Task: estimate the PBEsol+D3(BJ) result for CaMgC3 (Pmn2_1) (remark: doubtful: it includes the strain energy of another functional's geometry).
Answer: enthalpy of formation 0.06 eV per atom

Task: estimate the LDA result for Al7P5Sb2 (R3m) (remark: doubtful: it includes the strain energy of another functional's geometry).
Answer: enthalpy of formation -0.44 eV per atom

Q: What does r2SCAN give for BeCd5S4Se2 (Cm)?
A: The enthalpy of formation is -0.80 eV per atom.

Q: What does r2SCAN give for Ti2MoAl5 (Pmmm)?
A: The enthalpy of formation is -0.39 eV per atom.

Q: What does r2SCAN give for Y2InO (R-3m)?
A: The enthalpy of formation is -1.78 eV per atom.

Task: estimate the PBEsol result for Ga7N3Sb4 (R3).
Answer: enthalpy of formation -0.03 eV per atom

Q: What does optPBE-vdW give for Tl2SBr5Cl (I4mm)?
A: The enthalpy of formation is -0.70 eV per atom.

Task: estimate the PBEsol result for SnGe3Si6 (R3m).
Answer: enthalpy of formation 0.06 eV per atom

Task: estimate the RPA@r²SCAN result for W2SnP (P4mm).
Answer: enthalpy of formation 0.04 eV per atom

Task: estimate the HSE06 result for Sr3CaRu4P4 (I4mm).
Answer: enthalpy of formation -0.98 eV per atom

Q: What does r2SCAN give for ZrZnGa (F-43m)?
A: The enthalpy of formation is -0.23 eV per atom.

Task: estimate the LDA result for MgCdSn2As4 (I-4).
Answer: enthalpy of formation -0.19 eV per atom